[PET-OMat-S (machine-learned potential)] intermetallic La4PtNi2Pd (Pmm2, No. 25): atomic volume = 24 Å³/atom
[PBEsol] orthorhombic strontium digermanide, Ar_i^0, 24-atom cell, Ge-rich: E_f = 3.3 eV
[r2SCAN] yttrium platinum arsenide (YPtAs) (P63/mmc, No. 194), La_Y (site 1 of 2), 1 in 12: density of electronic states g(E) within roughly 0.4 eV on either side of the Fermi level = 0.253 states/eV per atom
[r2SCAN] manganese copper sulfide (Mn4CuS8) (F-43m, No. 216), (001) facet, 4.6 Å film (remark: not the ground state): E_vac − EF = 5.7 eV
[PBEsol] intermetallic Th3Pt4 (R-3, No. 148), V_Pt^0 (site 3 of 3), 28-atom cell: density of electronic states g(E) within roughly 0.4 eV on either side of the Fermi level = 0.712 states/eV per atom
[rVV10] vanadium tin selenide (V2Sn3Se10) (C2/m, No. 12), isolated sheet, 2 layers: net spin moment = 0.1 μ_B/atom
[r2SCAN+D3(BJ)] hafnium tantalum selenide (Hf4TaSe10) (P-3m1, No. 164), As_Se (site 1 of 5), 1 in 40: density of electronic states g(E) within roughly 0.4 eV on either side of the Fermi level = 0.216 states/eV per atom
[HSE06] barium magnesium bismuth fluoride (BaMgBiF) (P4/nmm, No. 129), (100) facet, 9.3 Å film: E_vac − E_CBM = 2.2 eV
[HSEsol] intermetallic CrAl2, (001) slab, about 12 Å thick, with Mg for the outermost Al: net spin moment = 1.1 μ_B/atom
[r2SCAN] molybdenum antimonide (Mo2Sb3) (C2/m, No. 12): density of electronic states g(E) within roughly 0.4 eV on either side of the Fermi level = 0.454 states/eV per atom
[HSEsol] cobalt phosphoselenide(001) (P213, No. 198), 13.8 Å film: E_vac − E_CBM = 4.6 eV
[HISS] Ga3NPSb(010) (Cm, No. 8), 3.7 Å film: computed band gap = 2.8 eV
[mBJ] SnPbGe4Si10 (Amm2, No. 38) (remark: doubtful): effective mass of electrons = 0.26 m₀
[r2SCAN] Sn3Ge13 (Cm), Tl substituting for Sn (site 3 of 3), 1 in 6: a-axis length = 14.36 Å, cell length b = 8.247 Å, c = 7.207 Å, average bond length at the dopant site (4 nearest neighbors) = 2.634 Å, relative change in volume per atom = 0.347 %
[r2SCAN] intermetallic Pt3Al (P4/mbm, No. 127), Sn_Pt (site 3 of 3), 1 in 24: a-axis length = 5.477 Å, c = 7.960 Å, relative change in volume per atom = 1.183 %
[PBEsol] In2SnBr2I2 (C2/m, No. 12) (remark: without LO-TO splitting): maximum zone-center phonon frequency (no LO-TO splitting) = 119 1/cm
[r2SCAN] thallium manganese vanadium chloride (TlMnVCl6) (P312, No. 149) (remark: doubtful: the run may have ended in a false, metastable or unconverged electronic or spin state): density of electronic states g(E) within roughly 0.4 eV on either side of the Fermi level = 0.399 states/eV per atom, spin polarization ratio near the Fermi energy = 100 %
[WC] polonium (Pm-3m, No. 221): Poisson's ratio (Hill) = 0.396
[HSEsol] calcium lead tin oxide (Ca2PbSnO6) (P21/c, No. 14), (010) facet, 11.6 Å film: E_vac − E_CBM = 4.9 eV
[HSE06] yttrium iridium silicide (Y2IrSi) (Amm2, No. 38), (010) facet, 6.2 Å film (remark: doubtful: it includes the strain energy of another functional's geometry): surface energy per unit area = 1.4 J/m2
[rMS-RPBEl] cesium hydrosulfide(101) (I4/m, No. 87), 12.0 Å film: ionisation energy = 4.3 eV
[HISS] Co3Pt4Ni (I4/mmm), (100) surface, 5.7 Å film (remark: doubtful: it includes the strain energy of another functional's geometry): surface energy per unit area = 1.9 J/m2
[r2SCAN] ZrSnS3Se (C2/m, No. 12), Pb_Sn (next to 4 S and 2 Se), 1 in 4: substitution energy E_sub = 1.1 eV
[SCAN] AcLaS4 (Cm), (010) surface, 10.3 Å film (remark: doubtful: it includes the strain energy of another functional's geometry): surface energy per unit area = 0.6 J/m2